DFT results

## Nowotny–Juza LiMgAs, (110) surface plane, 8.8 Å film
HSE06@PBE results
E_vac − E_CBM: 2.78 eV

## orthorhombic Ge2N2O (Imm2), (110) surface plane, 5.9 Å film
PBEsol+D3 results
E_vac − E_CBM: 4.79 eV

## zinc-blende indium monophosphide, (110) surface plane, 12.5 Å film
PBE+D3(BJ) results
E_vac − E_CBM: 4.03 eV
measured: electron affinity = 4.38 eV (single crystal, (110) face, photoelectric threshold minus gap)

## Ge3Si (R3m), (11-20) surface, 8.0 Å film, hydrogen-capped
HSE06@PBE results
E_vac − E_CBM: 3.12 eV